Computed values

| Crystal | Space group | Case | Method | Remark | Result |
|---|---|---|---|---|---|
| interstitial O in amorphous Ga-Zn oxide (Ga:Zn = 5:1) | - | - | HSE06 | a learned potential made the glass; not checked against measurements; it may sooner change its charge at most sites; a lower hop is often missed | standard deviation over sites of the lowest single-hop barrier (charge 0, the O-O bond passes to another pair of O) 0.23 eV |
| polar orthorhombic HfO2 | Pca21 | Zr substituting for Hf, charge -1, spin 1/2, about C1 symmetry, nucleus: Zr with 7 O at 2.10 to 2.29 Å, part of the defect and with the most spin | PBEsol on HSE06 geometries | hardly checked against measurements for such a metal; the electron may be partly the host's own; the orbital term is left out, and may be large; the isotropic part lacks core polarization | ⁹¹Zr dipolar hyperfine term T (A∥ = a_iso + 2T) -15.7 MHz |
| Pt(111), with a quarter layer of O in fcc hollows (2×2) | - | C atom (in C9H9O3Ru; bonded to O and Ru) of the adsorbed product of the step Ru(dmbd)(CO)3 → C9H9O3Ru* + H* (Ru(dmbd)(CO)3 dissociates at a C-H bond of one of the diene's methyls; dmbd = 2,3-dimethylbutadiene), coverage 0.94 per nm² | r2SCAN on r2SCAN+rVV10 geometries | the program warned about the relaxation's electronic state; the product may have lower forms | Bader effective charge of carbon in the ground state 1.05 e; Bader charge of C with the core hole (hole charge included) 0.40 e; Bader electrons gained by the adsorbate upon core-hole creation (overestimates the charge transfer) 0.88 |
| 3C-CSi | F-43m | Mg substituting for Si, spin-polarized, total moment 1 μB at charge state -1 and 0 μB at charge state -2 | HISS | such values missed their lab check | E_em for electron capture at q = -1 (vertical, if radiative) 0.67 eV; vertical absorption energy for exciting an electron from the defect at charge -2 to the conduction band 1.68 eV; vertical emission energy for radiative hole capture at charge state -2 1.07 eV; vertical valence-band-to-defect transition energy, initial charge -1 2.08 eV |
| vapor-phase ligand metathesis of WH3Cl2 with BH3 giving WH4Cl and BH2Cl | - | - | ωB97M-V//ωB97X-D3(BJ) | not checked against measurements; strong spin-orbit coupling is left out | reaction enthalpy ΔH_r (298 K) 50.5 kJ/mol; reaction Gibbs energy Δ_rG at 100 °C and 1 bar 43.5 kJ/mol; reaction Gibbs energy Δ_rG at 200 °C and 1 bar 41.5 kJ/mol; reaction Gibbs energy Δ_rG at 300 °C and 1 bar 39.5 kJ/mol; reaction Gibbs energy Δ_rG at 400 °C and 1 bar 37.4 kJ/mol |
| bare Cu(100) | - | ordered monolayer of the carboxylic acid C12H25NO2 (R-COOH → RCOO* + ½ H2, R = 11-aminoundecyl), 4.51 molecules per nm², 2 per cell | r2SCAN+rVV10 on rev-vdW-DF2 geometries | this kind of calculation missed its lab check; such changes were mostly too negative | Φ_coated − Φ_uncoated -1.62 eV |
| ordered Mg0.125Zn0.875Se | F-43m | Pt in an interstitial position, ordered alloy | DD-RSH-CAM | a lower state may be missing; spin-orbit coupling matters here, and is left out; less sure for a partly filled d or f shell; this method missed its lab check | E(+1/+2) - E_VBM 0.60 eV; E_CBM - E(+1/+2) 2.60 eV; E(0/+1) - E_VBM 0.96 eV; E_CBM - E(0/+1) 2.25 eV |
| a-In-Zn-O (cation ratio In:Zn = 2:1) | - | O atom (neighbours Zn at 1.96 Å (which has 4 O), In at 2.04 Å (5 O), In at 2.13 Å (6 O)), defect-free, melt-quenched sample 6, broadened by 1 eV, energy scale aligned to the experimental peak of ZnO | r2SCAN with half a core hole | not checked against measurements; a learned potential made the glass | O K-edge absorption cross section at the 1st of 3 peaks 0.96 Mb; σ_abs at O K-edge peak 2 of 3 1.18 Mb; O K-edge absorption cross section at the 3rd of 3 peaks 0.44 Mb |
| amorphous In-Ga-Zn oxide (In:Ga:Zn = 3:2:1) | - | In atom (bonded to 6 O at 2.10 to 2.29 Å), defect-free, quenched sample 3 | LAK on r2SCAN geometries | such values missed their lab check, which had only other elements; a learned potential made the glass | ¹¹⁵In quadrupolar coupling constant C_Q -166 MHz |
| alpha-cristobalite SiO2 (101) surface carrying 4.9 × 10¹⁴ single silanols/cm² | - | band of the N-H stretch of NH bonded to Hf and N (one mode per cell) at the reacting site after the step O-HfCl3* + Me2NNH2 → O-HfCl2(NHNMe2)* + HCl (earlier: HfCl4 binds at O-H and loses Cl as HCl), slab model with a cell area of 1.6 nm² | rev-vdW-DF2 | such values missed their lab check in r2SCAN+rVV10; the product may have lower forms | wave number (harmonic) 3377 cm^-1 |
| amorphous In-Ga-Zn oxide (In:Ga:Zn = 1:3:6) | - | nearest metal to an H on metal at an O vacancy holding two H (charge +2) | LAK ΔSCF on r2SCAN geometries | not checked against measurements; a learned potential made the glass; without the cell's charged background, about 0.2 eV higher per unit of positive charge; some sites aren't minima in HSE06; some sites include a lasting rearrangement of the glass | Ga 2p BE shift vs. the defect-free film's Ga mean (average of 6 Ga sites) 0.41 eV; lower end of the range of Ga 2p binding-energy shifts ΔE_b at 6 Ga sites (zero at the Ga mean of the film without defects) 0.13 eV; XPS binding-energy shift of Ga 2p from the gallium average in the defect-free film (highest value among 6 sites where the probed atom is Ga) 0.65 eV |
| N2OSi2 | - | primary Si recoil, sinoite structure, axes c < b < a, bonded to 3 N and 1 O, 200-atom cell at 0 K, recoil about 3° off [001] and 12° from pointing at a bonded neighbour, passing 0.2 Å from the Si atom 4.8 Å ahead | r2SCAN molecular dynamics | this method missed its lab check in oxides | displacement threshold energy E_d for creating a stable defect of any kind 21.6 eV; minimum recoil energy to create a vacancy–interstitial pair of either the recoiling atom or another atom 21.6 eV |